rev-vdW-DF2 gives atomic H adsorbed on Mo(110) precovered with 1.1 PhMe per nm² (lateral cell area: 1.75 nm²) a net Bader charge on the adsorbate of -0.47 e, a work function change on adsorption of 0.00 eV and a highest harmonic wavenumber of the adsorbate of 1131 cm-1.